DFT results

gaseous HfCl, name: hafnium monochloride by ωB97M-V without VV10//ωB97X-D3(BJ) => molecular dipole moment 1.99 D
gaseous triethoxoaluminium (Al(OEt)3), C atom (bonded to 3 H and C; one of 3 alike), isolated-molecule calculation by r²SCAN+rVV10 => carbon–hydrogen bond length 1.09 Å, C-C bond distance 1.52 Å
α-quartz SiO2, V(Si)-C(Si) associate, charge 0, C1 symmetry, local vibrational mode: the 4th highest of 5, in a phonon gap by r²SCAN (remark: its lab check passed, but had no case like this; may depend on the cell's size and k-points; may lie within the host's longitudinal optical band) => ¹²C→¹³C isotope shift of the harmonic frequency for the defect's C atom -3.6 cm⁻¹, isotopic shift in harmonic frequency when the defect's ¹⁶O is replaced by ¹⁸O -8.5 cm⁻¹
gas-phase dissociative ionization e⁻ + MeOCH2CH2OMe → CH3OCH2CH2O⁺ (as loosely held pieces) + CH3 + 2 e⁻, parent molecule: 1,2-dimethoxyethane by r²SCAN-D4//ωB97X-D3(BJ) => 0 K thermochemical threshold energy 9.23 eV
the reaction Ti(cyclo[CCHCHCHCH])(Cp)* → Ti(Cp)* + cyclo[CCHCHCHCH]* on Si-terminated TiSi(210) (axes b < c < a) by RPBE//rev-vdW-DF2 => activation energy from the adsorbed reactant 0.33 eV
substrate-free TiO2 film (tetragonal rutile, P42/mnm) with (001) orientation and 3 layers of cations, pristine surface, fixed symmetry by PBEsol on r²SCAN+rVV10 geometries (remark: not checked against measurements; keeps its phase only while its symmetry is held) => surface energy per unit area (mean of both faces) 2.08 J m-2, magnitude of the vacuum potential step across the slab 0.00 eV
a-InGaZnO4 model prepared by cooling at 3 K/ps, O atom (bonded to 1 Ga and 2 Zn; 3.63 Å from the defect) at interstitial H (charge -1; as a hydroxyl; nearest metals Ga at 2.4 Å, In at 2.4 Å, Zn at 2.4 Å, In at 2.7 Å and Ga at 3.4 Å) by r²SCAN (remark: not checked against measurements; a learned potential made the glass; metals trap two of the electrons, and in HSE06 such forms are almost never as stable as charge +1; includes a lasting rearrangement of the glass; without the cell's charged background, about 0.2 eV higher per unit of positive charge; with the core hole its sign may differ) => O 1s binding energy shift without final-state effects, relative to the O average in the defect-free film -0.31 eV, ΔEB(O 1s, initial state) with respect to the same site in the defect-free cell -0.04 eV
hydroxyl-covered (0001) face of alpha-Al2O3 with 15.3 bridged OH groups/nm², band of the bend of OH bonded to two Al and Hf (the 3rd highest in wavenumber of 3 such; 2 modes per cell) at the reacting site after the step O-H* + Hf(OMe)4 → O-Hf(OMe)3* + MeOH, 1.4 nm² surface cell by GGA-PBEsol (remark: such values missed their lab check in r2SCAN+rVV10; the product may have lower forms; less sure, as it couples to atoms that were held) => intensity-weighted centroid of the harmonic frequencies 806 cm⁻¹
free pair of neutral hafnium and bismuth atoms, energetically most favorable electronic state identified by scalar-relativistic r²SCAN => E(next) − E(lowest) for the electron configurations found at R = 0.45 Å 0.74 eV, E(next) − E(lowest) for the electron configurations found at R = 0.5 Å 0.28 eV, E(next) − E(lowest) for the electron configurations found at R = 0.6 Å 0.21 eV, E(next) − E(lowest) for the electron configurations found at R = 0.7 Å 0.63 eV, E(next) − E(lowest) for the electron configurations found at R = 0.8 Å 0.93 eV, E(next) − E(lowest) for the electron configurations found at R = 1 Å 0.37 eV
amorphous InGaO_x (In/Ga = 1/1), Ga atom (neighbours O at 1.90, 1.96, 1.99 and 2.17 Å; H at 1.67 Å; nearest metal Ga at 3.05 Å; 1.67 Å from the defect) at an O vacancy holding one H (charge +1; as H on metal; the missing O was bonded to 1 In and 2 Ga; nearest metals Ga at 1.8 Å, Ga at 2.2 Å, In at 2.5 Å, Ga at 2.8 Å and In at 3.6 Å) by LAK on r²SCAN geometries (remark: such values missed their lab check; a learned potential made the glass) => ⁷¹Ga NMR quadrupolar coupling parameter C_Q 16.7 MHz, quadrupolar asymmetry parameter ηQ 0.83
gas-phase dissociative ionization e⁻ + SnMe(OMe)3 → Sn(OMe)3 + CH3⁺ + 2 e⁻ by PBE0-D3(BJ)//ωB97X-D3(BJ) (remark: not checked against measurements) => 0 K thermochemical threshold energy 12.74 eV
N_O in amorphous In-Ga-Zn-O (In:Ga:Zn = 5:1:6), defect of charge 0, N–Zn, N–In and N–In bonds 2.02, 2.06 and 2.14 Å long, respectively by r²SCAN (remark: a learned potential made the glass) => Bader charge on that N atom -1.15 e
amorphous In-Ga-Zn-O (In:Ga:Zn = 3:2:1), In atom (bonded to 5 O at 2.10 to 2.24 Å), no defects, quench #2 by r²SCAN (remark: such values missed their lab check, which had only other elements; a learned potential made the glass) => quadrupole coupling constant C_Q of ¹¹⁵In 230 MHz, quadrupolar asymmetry parameter ηQ 0.37
GaAs (F-43m) with S on 3.7% of the As sites (8.1×10²⁰ cm⁻³), periodic array of neutral dopants, at the undoped r2SCAN lattice, no spin-orbit coupling by LAK on r²SCAN geometries (remark: the same calculation in HSE06 missed its lab check) => calculated carrier-induced bandgap shift at matched electron density (undoped host, uniform neutralising background) -0.008 eV
free pair of neutral phosphorus and zinc atoms, lowest electronic state found, relative to the separated-atom limit by scalar-relativistic Hartree-Fock (remark: not checked against measurements) => E_int at R = 1.1 Å 43.31 eV, E_int at R = 1.2 Å 29.68 eV, E_int at R = 1.3 Å 20.41 eV, E_int at R = 1.4 Å 14.05 eV, E_int at R = 1.5 Å 9.650 eV, E_int at R = 1.6 Å 6.615 eV
amorphous In-Ga-Zn-O (In:Ga:Zn = 2:1:1), O atom (bonded to 3 In and 1 Zn; 2.71 Å from the defect) at interstitial H (charge -1; as H on metal; nearest metals Zn at 1.7 Å, Zn at 1.8 Å, In at 2.1 Å, In at 3.1 Å and In at 3.3 Å) by HSE06 on r²SCAN geometries (remark: such values missed their lab check; a learned potential made the glass; usually not the lowest form at this charge) => C_Q(¹⁷O) -3.23 MHz
loss of one H atom from adsorbed CH3NCH to the Ru(0001) surface, leaving CH3NC* and H* by harmonic transition-state theory on optB88-vdW//rev-vdW-DF2 (remark: the same calculation in rev-vdW-DF2 missed its lab check on barriers) => log10 of the forward rate constant in s⁻¹ at 200 °C 6.5, log10 of the forward rate constant in s⁻¹ at 300 °C 7.8, log10 of the forward rate constant in s⁻¹ at 400 °C 8.7, log10(k_rev/s⁻¹) at 300 °C, per site at unit coverages 6.9
clean Si(100)-p(2×2) with buckled dimers, surface Si atom (bonded to 3 Si, and to Ga of the adsorbate; 0.1 Å below the adsorbate-free surface's top heavy atom) beside reacted GaCl3 (split into Ga (on Si) and 3 × Cl (on Si)), adsorption density 0.85 nm⁻² by r²SCAN on r²SCAN+rVV10 geometries (remark: other products may be lower) => ground-state QTAIM charge of Si 0.04 e, Bader charge of Si with the core hole (hole charge included) -1.25 e
wurtzite CdS, P(Cd) center by DD-RSH-CAM (remark: this charge state isn't settled) => r_min(P–S), charge state q = +3 2.07 Å, distance of the P atom from the lattice site, charge +3 0.01 Å, r_min(P–S), charge state q = +1 2.15 Å, distance of the P atom from the lattice site, charge +1 0.09 Å
aqueous [Ni(C2H6O7P2)(H2O)4], octahedral, triplet, ligand bound by 2 phosphoryl O, protonated at alcohol O and phosphoryl O ×2; ligand, in any protonation state: 1-hydroxyethane-1,1-diphosphonate by ωB97M-V/SMD//B3LYP-D4 with no outer waters => energy of the highest occupied molecular orbital -9.734 eV, LUMO energy (may be a diffuse state) 0.572 eV, continuum solvation energy -216.5 kJ/mol, μ 15.16 D
BH overlayer on Mo(110), supercell area of 1.12 nm² by r²SCAN+rVV10//rev-vdW-DF2 (remark: lies above a mixture of thinner and denser layers in rev-vdW-DF2) => average formation energy per adsorbate at a coverage of 2.7 nm⁻², relative to gas-phase BH3 and H2 -2.03 eV, average formation energy per adsorbate at a coverage of 15.2 nm⁻², relative to gas-phase BH3 and H2 -1.89 eV
gaseous Se(OEt)2, name: diethoxoselenium by ωB97X-D3(BJ) => net Hirshfeld charge on the Se atom 0.21 e, Hirshfeld charge on each ethoxo ligand -0.11 e
the 180° domain wall on (10-10) in wurtzite Zn0.750Ca0.250O, the zigzag inversion boundary IDB*, one random arrangement of 216 sites by LDA on r²SCAN+rVV10 geometries (remark: not checked against measurements) => domain wall energy 108 mJ/m², mean areal energy barrier for flat-wall motion over one step 178 mJ/m²
initially bare Cu(111), after adsorbing 6.1 H per nm², 0.66 nm² cell by r²SCAN+rVV10 (remark: this method missed its lab check on level shifts) => surface work function 4.93 eV, work function shift with respect to the unmodified surface -0.01 eV